Calculated properties

Compound  Space group  Case  Functional  Remark  Result
MgZn  Pmmn  -  GGA-PBEsol  -  density of states within about 0.2 eV of the Fermi energy 0.280 states/eV per atom; avg. Fermi velocity v_F 10.20 10⁵ m/s
HfSi2GeO8  P-1  -  GGA-PBE  doubtful: it includes the strain energy of another functional's geometry  mixing energy relative to Si3GeO8 and Hf3GeO8 in the C2/m structure 74.44 meV atom⁻¹
YAlN2  R-3m  (11-20) facet, d_slab = 6.4 Å  GGA-PBEsol  -  EA 1.96 eV
InGaZnO4  R3m  -  LDA  -  volume per atom 11.4 A^3/atom